- H abstraction from adsorbed Mo((CH3)3CN)2(N(CH3)2)2, giving Mo((CH3)3CN)2(CH3NCH2)(N(CH3)2)* and H*, on Mo(321) at a CH3 precoverage of 5.4 nm⁻², 1.67 nm² cell: r2SCAN+rVV10//rev-vdW-DF2 (remark: the same calculation in rev-vdW-DF2 missed its lab check on clean surfaces' barriers; the barrier may be far too high, as the path may not begin at the reactant's lowest pose; the layer rearranges into a higher form than its reference, and a lower one may exist; the search may have missed a lower arrangement of the layer) transition-state energy relative to the gas-phase reactant -1.19 eV